Calculated properties

With HSEsol, we obtain for As2CsKPb2 in No. 156 a calculated band gap of 0.67 eV. Calculations on Au4Ba3In2 in No. 12 (-1.6% uniaxial strain along [010]) with OFR2 yield a near-Fermi-level density of states (DOS, window half-width ≈ 0.2 eV) of 0.631 states/eV per atom. With HSE06+D3(BJ), we obtain for C16H6N4O4 in P21 (at 3 GPa) (remark: doubtful: the cell isn't fully relaxed; without LO-TO splitting) a top zone-centre optical mode of 3349 1/cm. With HSE06 hybrid DFT, we obtain for Ir4Mg3Si in I4/mmm (on the lattice of Ir4Zn3Si) a near-Fermi-level density of states (DOS, window half-width ≈ 0.2 eV) of 0.206 states/eV per atom, a polycrystalline shear modulus in the Voigt-Reuss-Hill approximation of 131.5 GPa, an aggregate Young's modulus Y (VRH) of 333.6 GPa, an elastic stiffness constant C11 of 431.3 GPa, an elastic stiffness constant C12 of 151.6 GPa and an elastic stiffness constant C13 of 155.6 GPa. Calculations on In2GaAl2BAs6 in P1 (Cm order with 50% unlike pairs) with r2SCAN meta-GGA yield an atomic volume of 22.8 Å^3/atom. Calculations on HfPd2Se3Te3 in No. 156 with MACE-MPA-0 (machine-learned potential) yield an atomic volume of 25.9 Å^3/atom. Calculations on Al4Co2CuRu in No. 166 with r²SCAN-L yield a heat of formation of -0.50 eV/atom. With r2SCAN meta-GGA, we obtain for Pt6SiSr2 in No. 12 (+3% uniaxial strain along [100], other dimensions held) a ⟨dNN⟩ of 2.595 angstrom, a shortest Pt–X distance (X in the first shell) of 2.464 angstrom and a maximum distance from Pt to its first-shell neighbors of 3.200 angstrom.